[r²SCAN on HSE06 geometries] HfO2 (space group Pca21), Zr on Hf's site, charge -1, spin 1/2, about C1 symmetry, nucleus: O with 3 Hf at 2.12 to 2.24 Å and 1 Zr at 2.22 Å, 2.22 Å from the atom with the most spin (remark: the electron may be partly the host's own): ¹⁷O quadrupole coupling constant = 1.21 MHz, spin-up minus spin-down electron count in the atom's Voronoi cell = 0.067 electrons
[r²SCAN on HSE06 geometries] alpha-aluminum(III) oxide, Cr on the Al site, charge -2, spin 5/2, about C3 symmetry, nucleus: O with 4 Al at 1.84 to 1.99 Å, 3.14 Å from the atom with the most spin, mean of 3 alike: ¹⁷O quadrupole coupling constant = 2.10 MHz, spin-up minus spin-down electron count in the atom's Voronoi cell = 0.013 electrons